Simulation summary

Within HSE06, on the structure from r2SCAN, of the electrons alone, at long wavelengths, NaCd(SCN)₃ (space group P6₃/m, hexagonal) is found to have a HSE06-calculated refractive-index anisotropy Δn of 0.226 and an index of refraction calculated with HSE06 of 1.587.

Within r2SCAN meta-GGA, Bi₂Be₂O₅ (space group C2/c, monoclinic) is found to have a magnetization M of 0.00 μB per atom.